Calculated properties

At the hybrid DFT (HSE06) level, a vacancy–Zr defect pair (VAl–ZrAl) in 2H-aluminium nitride (charge +1, spin 3/2, about Cs symmetry, nucleus: Al with 4 N at 1.87 to 1.88 Å, 1.87 Å from the atom with the most spin, mean of 2 alike) (remark: the ground state is unsure; the isotropic part lacks core polarization) shows an isotropic hyperfine parameter a for ²⁷Al of -9.62 MHz and a ²⁷Al anisotropic hyperfine constant b (A∥ = a + 2b) of 0.39 MHz.
According to hybrid DFT (HSE06), Cl on O's site next to Ga on Al's site in alpha-Al2O3 (space group R-3c) (charge +2, spin 1/2, about C1 symmetry, nucleus: Al with 5 O at 1.77 to 2.04 Å and 1 Cl at 2.27 Å, 2.01 Å from the atom with the most spin) (remark: the isotropic part lacks core polarization) has an isotropic hyperfine parameter a for ²⁷Al of -9.29 MHz and a ²⁷Al anisotropic hyperfine constant b (A∥ = a + 2b) of 0.77 MHz.